Simulation summary

- Ba3ScRu2O9 (P-3m1): DFT (r2SCAN) lattice constant a 5.718 Å, lattice constant c 7.024 Å
- SrCdCr2O8 (No. 119): hybrid DFT (HSE06) lattice constant a 7.317 Å, lattice constant c 6.411 Å, density 4.180 g/cm³, mean distance to the nearest neighbour 1.763 Å, mean distance from Sr to its 8 nearest neighbours 2.523 Å
- MnFe3B4 (No. 25), ruthenium atom occupying an iron lattice site (RuFe) (site 3 of 3), 1 in 12: DFT (PBEsol) lattice constant a 2.882 Å, lattice constant b 2.956 Å, lattice constant c 7.472 Å, mean distance from the doped site to its 7 nearest neighbours 2.188 Å, change in volume per atom 1.793 %
- W6IrCo (No. 200), indium atom occupying an iridium lattice site (InIr), 1 in 4: DFT (PBEsol) lattice constant a 4.936 Å, mean distance from the doped site to its 12 nearest neighbours 2.792 Å, change in volume per atom 0.795 %
- Ti4GaGe7 (No. 5), lead atom occupying a germanium lattice site (PbGe) (site 1 of 5), 1 in 28: DFT (r2SCAN) lattice constant a 5.207 Å, lattice constant b 5.207 Å, lattice constant c 14.56 Å, mean distance from the doped site to its 12 nearest neighbours 2.946 Å, change in volume per atom 1.507 %
- CdZn2O3 (I-4m2): hybrid DFT (HSE06) lattice constant a 3.331 Å, lattice constant c 14.33 Å, density 6.081 g/cm³, mean distance to the nearest neighbour 2.021 Å, shortest distance between two atoms 1.988 Å
- Sc5Si3 (P63/mcm), Pb substituting for Si, 1 in 12: DFT (r2SCAN) lattice constant a 7.939 Å, lattice constant c 5.866 Å, mean distance from the doped site to its 11 nearest neighbours 3.061 Å, change in volume per atom 1.903 %
- MgMnIn4S8 (No. 160), antimony atom occupying a sulfur lattice site (SbS) (next to 3 In and 1 Mg), 1 in 16: DFT (r2SCAN) (remark: not the ground state) lattice constant a 7.674 Å, lattice constant c 18.89 Å, mean distance from the doped site to its 4 nearest neighbours 2.823 Å, change in volume per atom 2.557 %